Simulation summary

At the optB88-vdW//rev-vdW-DF2 level, adsorbed atomic Mo on Si-terminated Mo5Si3(110) (remark: the same calculation in rev-vdW-DF2 missed its lab check) shows an E_form relative to bulk Mo of 1.60 eV.
According to optB88-vdW//rev-vdW-DF2, SiI3* on Si-terminated IrSi(011) (setting with b < a < c) (remark: the same calculation in rev-vdW-DF2 missed its lab check; some starts fell apart, so it may be short-lived) has a formation energy relative to HI(g), SiH4(g) and H2(g) of -4.08 eV.
According to hybrid DFT (HSE06), a self-trapped hole center in the peroxide configuration (q = +2) in a low-density (5.53 g/cm³) a-InGaZnO4 model (on atoms within a few Å of an O site at the top of the valence band, originally bonded to Zn at 1.92 Å, Zn at 1.93 Å, Zn at 2.03 Å, In at 2.13 Å, Fermi level at the conduction band minimum, against the perfect film) (remark: a learned potential made the glass; not checked against measurements, and a related check on crystals missed; one site in one model) has a formation energy in charge state +2 of 3.80 eV.
At the optB88-vdW//rev-vdW-DF2 level, SiClN(C(CH3)(NCH3))(CH3) on the Ni-terminated δ-Ni2Si(100) surface (b < a < c) (remark: the same calculation in rev-vdW-DF2 missed its lab check) shows an E_form relative to CH4, NH3, SiH4, HCl and H2 gases of 0.85 eV.
According to optB88-vdW//rev-vdW-DF2, the Si-terminated MoSi2(10-11) slab (hexagonal bulk structure) with CHC(CH)CH adsorbed (remark: the same calculation in rev-vdW-DF2 missed its lab check) has a reaction energy of formation from gaseous CH4 and gaseous H2 of 3.98 eV.
According to r2SCAN+rVV10//rev-vdW-DF2, CH3N(C)CH_ads on nickel (111) (remark: the same calculation in rev-vdW-DF2 missed its lab check) has a formation energy relative to CH4(g), NH3(g) and H2(g) of 4.60 eV.
According to rev-vdW-DF2, CH2CHCHC_ads on iridium (111) (remark: this method missed its lab check) has a reaction energy of formation from gaseous CH4 and gaseous H2 of 3.08 eV.
According to RPBE//rev-vdW-DF2, CH3CHOH adsorbed on Mo(110) precovered with 10.7 F per nm² (1.12 nm² cell) (remark: the same calculation in rev-vdW-DF2 missed its lab check on clean surfaces; the layer rearranges into a higher form than its reference, and a lower one may exist; the layer has a lower arrangement that the search missed) has a formation energy relative to CH4(g), H2O(g) and H2(g) of 2.49 eV and an adsorption energy difference from the bare surface (positive if weaker) of 0.35 eV.
According to DFT (r2SCAN), interstitial H in amorphous In-Zn-O with an In/Zn atomic ratio of 5/1 (mean over sites, Fermi level at the conduction band minimum, against ½H2) (remark: a learned potential made the glass; not checked against measurements) has a formation energy in charge state +1 of -1.41 eV and a formation energy in charge state -1 (hydride configurations only for charge -1) of 1.64 eV.
According to hybrid DFT (HSE06), F_i in a-In-Ga-Zn-O (In:Ga:Zn = 5:1:6) (mean over sites, Fermi level at the conduction band minimum, against ½F2) (remark: a learned potential made the glass; not checked against measurements) has a formation energy in charge state -1 of -2.93 eV.
According to r2SCAN+rVV10//rev-vdW-DF2, cyclo[C(C(CH)(CH3))CHCHC(CH3)CHCH] adsorbed on Ru(10-11) (remark: the same calculation in rev-vdW-DF2 missed its lab check) has a reaction energy of formation from gaseous CH4 and gaseous H2 of 7.15 eV.
At the rev-vdW-DF2 level, AlHCl_ads on copper (111) (remark: this method missed its lab check) shows an E_form (ref. Al(s), HCl(g)) of -1.70 eV.
According to optB88-vdW//rev-vdW-DF2, SiH2CH3 adsorbed on Co/Si-terminated CoSi2(110) (remark: the same calculation in rev-vdW-DF2 missed its lab check) has a formation energy relative to CH4(g), SiH4(g) and H2(g) of -0.82 eV.
According to rev-vdW-DF2, SiH3SiHSiH3(ads) on the mixed Si–Ti termination of C54-TiSi2(131) (unit cell edges a < b < c) (remark: this method missed its lab check) has a reaction energy of formation from gaseous SiH4 and gaseous H2 of -2.46 eV.
At the RPBE//rev-vdW-DF2 level, atomic Si adsorbed on Si-terminated ZrSi2(021) (axes c < a < b) (remark: the same calculation in rev-vdW-DF2 missed its lab check) shows a reaction energy of formation from gaseous SiH4 and gaseous H2 of -0.23 eV.
At the DFT (r2SCAN) level, amorphous gallium zinc oxide (1:5 Ga:Zn) with one O replaced by F (at an O site originally bonded to Zn at 1.90 Å, Zn at 1.95 Å, Zn at 1.99 Å, Zn at 2.06 Å, Fermi level at the conduction band minimum, against ½F2 and ½O2) (remark: a learned potential made the glass; not checked against measurements; one site in one model) shows a formation energy in charge state +1 of -0.60 eV.
At the hybrid DFT (HSE06) level, H interstitial near the m-ZrO2(001)/a-SiO2 interface (4.7 Å into the monoclinic ZrO2 from interface 1, bonded to 1 O at charge +1, bonded to 3 Zr at charge -1, Fermi level at the VBM of monoclinic ZrO2, against H2 molecules) (remark: one site in one model; the H stays a proton, with its electrons on the stack's own atoms; not checked against measurements) shows a defect formation energy in charge state 0 of 2.21 eV.
According to DFT (r2SCAN), interstitial O in amorphous In-Ga oxide (In:Ga = 1:5) (at a site where it rests at charge 0 as a peroxide ion, with O bonded to Ga at 1.96 Å, Ga at 1.98 Å, and O bonded to In at 2.06 Å, In at 2.26 Å, Fermi level at the conduction band minimum, against ½O2) (remark: a learned potential made the glass; not checked against measurements, and a related check on crystals missed; one site in one model) has a formation energy in charge state 0 of 0.97 eV and a formation energy in charge state -2 of -1.41 eV.
According to optB88-vdW//rev-vdW-DF2, CH2CHCHC on the mixed nitrogen/titanium-terminated TiN (100) surface (remark: the same calculation in rev-vdW-DF2 missed its lab check) has a reaction energy of formation from gaseous CH4 and gaseous H2 of 5.29 eV.
According to RPBE//rev-vdW-DF2, atomic P adsorbed on Mo/N-terminated β-Mo2N(001) (remark: the same calculation in rev-vdW-DF2 missed its lab check) has a reaction energy of formation from gaseous PH3 and gaseous H2 of -2.02 eV.
According to optB88-vdW//rev-vdW-DF2, CH on the mixed aluminum/scandium-terminated Al3Sc (111) surface (remark: the same calculation in rev-vdW-DF2 missed its lab check) has a reaction energy of formation from gaseous CH4 and gaseous H2 of 1.21 eV.
According to RPBE//rev-vdW-DF2, SiIOC(CH3)(CHC(CH3)(O)) adsorbed at the Si-terminated (111) face of NiSi2 (remark: the same calculation in rev-vdW-DF2 missed its lab check) has an E_form relative to CH4, H2O, SiH4, HI and H2 gases of 5.06 eV.
According to DFT (r2SCAN), V_O near the a-Al2O3/a-In3GaZn2O8 interface (5.2 Å into the amorphous Al2O3 from interface 1, at a site bonded to 4 Al, Fermi level at the VBM of amorphous In3GaZn2O8, against O2 molecules) (remark: one site in one model; a nearby site is lower; a lower state of another sort isn't counted; a lower structure may be missing; not checked against measurements) has a defect formation energy in charge state +2 of 1.60 eV.
At the r2SCAN+rVV10//rev-vdW-DF2 level, the Al-terminated γ-TiAl(110) surface with adsorbed Al(N(CH3)2)3Cl (remark: the same calculation in rev-vdW-DF2 missed its lab check; the slab's lower magnetic state isn't used) shows a formation energy referenced to solid Al and gas-phase CH4, NH3, HCl and H2 of 1.31 eV.